Computed values

When monolayer GaSe on a polar monolayer of α-In2Se3-type In2Te3 (2×2 on √3×√3 cells, rotated by 30°, the polar layer strained to fit, the polar layer's dipole towards GaSe, which lies on its fourfold side) is calculated with rev-vdW-DF2 (remark: not checked against measurements), the GaSe CB edge vs. vacuum below the polar layer is -4.725 eV.